DFT results

Crystal & Space group & Case & experiment & Theory & Remark & Mean electron mass [m_e] \\
\hline
LuScSi2O7 & C2 & +3.6% biaxial strain in the (100) plane & - & PBE & - & 2.69 \\
4H-SiC & P63mc & - & electron mass 0.4 m_e (4H, per valley with 3 valleys, used for Richardson constant on (0001)) & GFN1-xTB (tight binding) & - & 0.54 \\
SrIn$_2$S$_4$ (strontium indium sulfide) & Cccm & sheared by +3% between the [010] and [100] axes & - & PW91 & - & 0.28 \\
Ga$_4$Se$_3$S & P3m1 & - & - & LDA & - & 0.14 \\
Cd2ZnF6 & Immm & at 6 GPa & - & LDA & - & 0.37 \\
Rb$_2$Mg$_8$YLuSb$_8$ & C2/m & +2% (001) biaxial strain & - & revPBE & doubtful & 0.28 \\
Zn$_8$S$_2$Se$_3$Te$_3$ & Pm & -3% (001) biaxial strain & - & PBE & - & 0.10 \\
NaLiNb$_2$O$_6$ & R3 & - & - & PBEsol & - & 1.60 \\
La$_2$ScAlO$_6$ & P4/mmm & at a pressure of 1.5 GPa & - & PBEsol & - & 0.55 \\
Na$_4$SnO$_4$ (sodium orthostannate) & P-1 & - & - & PBE & - & 0.38 \\
Li$_2$MgSi$_2$O$_6$ & R-3 & at a pressure of 6 GPa & - & PBE+D3 & - & 0.50 \\
LuGa3O6 & Cm & -1.2% biaxial strain in the (010) plane & - & PBE+D3(BJ) & - & 0.26 \\
HfWO$_5$ & I4mm & - & - & PBEsol & - & 0.44 \\
SrSnO$_2$ & P4mm & - & - & rev-vdW-DF2 & - & 0.39 \\
SnSiO$_4$ & C2 & - & - & PBEsol+D3(BJ) & - & 1.09 \\
Al$_4$P$_3$As & Amm2 & - & - & PBE & - & 0.31 \\
rhombohedral BFO & R3c & +0.5% (0001) biaxial strain & - & PBE & doubtful & 8.85 \\
ZnSnO$_2$ & P4mm & - & - & LDA (VWN) & doubtful & 0.33 \\
LaScAl$_2$O$_6$ & P-3m1 & +0.5% (10-10) biaxial strain & - & PBE & - & 0.41 \\
InAlPAs & R3m & -0.5% biaxial strain in the (0001) plane & - & PBEsol & - & 0.08 \\
BaSrHf2O6 & P4/mmm & under uniaxial strain of -1% in the [001] direction & - & r2SCAN & - & 0.48 \\
HgMg$_7$S$_6$Te$_2$ & P3m1 & - & - & PBEsol & - & 0.21 \\
Ga5P2As3 & I-4m2 & +1% uniaxial strain along [100], other dimensions held & - & PBE & - & 0.04 \\
HfTiO$_4$ (hafnium titanate) & P-42$_1$m & +0.5% axial strain in the [100] direction & - & rev-vdW-DF2 & doubtful & 3.93 \\
Mg2CdZnTe4 & P3m1 & - & - & PBEsol & - & 0.12 \\
Cu2InScO4 & P-3m1 & - & - & PBEsol & - & 0.49 \\
MgZnSc$_4$O$_8$ & F-43m & +2.4% axial strain in the [001] direction & - & rev-vdW-DF2 & - & 0.55 \\
Mg2SnSe3 & Immm & - & - & PBE & - & 0.31 \\
Mo$_2$STe$_3$ & Imm2 & +1% (010) biaxial strain & - & optB88-vdW & doubtful: the gap is so narrow that the bands may be inverted & 0.66 \\
MgZn$_3$O$_4$ & P3m1 & -1% (11-20) biaxial strain & - & PBEsol & - & 0.20 \\
GeF$_2$ (germanium difluoride) & Pnma & +3% axial strain in the [010] direction & - & GLLB-SC & - & 1.04 \\
SnGeN$_2$ & Ima2 & -1% (001) biaxial strain & - & PBE+D3 & doubtful: the differences between the cells may be largely numerical noise or rounding & 0.26 \\